Crystal; Symmetry; System; Theory; Remark; Result
Au2Cu3InSn6; R-3; -; HSE12s; -; mean density of states in a window of roughly ±0.4 eV centred on EF 0.332 states/eV per atom
YCuBC; P4/nmm; Ni_Cu, 1-in-8 replacement; HSE06 hybrid DFT; -; mean density of states in a window of roughly ±0.4 eV centred on EF 0.196 states/eV per atom
CrPt6Cu; Fm-3m; neutral Cr_Cu, periodic cell with 32 atoms; BEEF-vdW; doubtful; total spin magnetic moment of the cell 12.92 μB
ZrTi2N; Cmmm; neutral V_Zr, 36-atom host supercell, chemical potentials taken from the elemental phases; r2SCAN+rVV10; -; ΔEf 4.8 eV
stibnite Sb2S3; Pnma; Na substituting for Sb (3-fold site), 1 in 16; PET-OMAD-S+D3(BJ) (machine-learned potential); -; substitution energy E_sub -0.7 eV
(001)-oriented MnSbSe2Br surface; Pnma; slab thickness = 12.7 Å; r2SCAN+rVV10; not the ground state; largest single-site spin moment (m_max) 4.566 μB
TaNi2Ga; Fm-3m; (110) surface, 4.2 Å film; DFT (PBEsol); -; calculated band gap 0.0 eV
Rb2CaZn2Se4; C2/m; -; DFT (PBEsol); -; cell volume per atom 27 Å3/atom
LaFe2C2; Fddd; -; r2SCAN meta-GGA; -; ΔEf -0.1 eV/atom
Sc2HfGa5; I4mm; -; HSEsol; -; mean density of states in a window of roughly ±0.4 eV centred on EF 0.344 states/eV per atom
Ga4PBi3; P-43m; -; r2SCAN meta-GGA; -; compression modulus 50 GPa
Ca3Ag2Al9; C2/m; Hg substituting for Al (8-fold site), 1 in 18; MS-PBEl; -; mean density of states in a window of roughly ±0.4 eV centred on EF 0.249 states/eV per atom
(110)-oriented FeCoNi3 surface; I4mm; slab thickness = 6.9 Å; r2SCAN+rVV10; -; workfunction 4.7 eV
Sc2SbAsO8; P-1; -; AM05; doubtful: it includes the strain energy of another functional's geometry; ΔEf -2.2 eV/atom
Ti3C2Si; P6_3/mmc; La_Ti (6-fold site), with 5.56% lanthanum; HSE06 hybrid DFT; -; mean density of states in a window of roughly ±0.4 eV centred on EF 0.256 states/eV per atom
Sr6PtBi2; P-62m; Hf_Sr (11-fold site), 1-in-18 replacement; r2SCAN+D3(BJ)-ATM; -; substitution energy E_sub 2.6 eV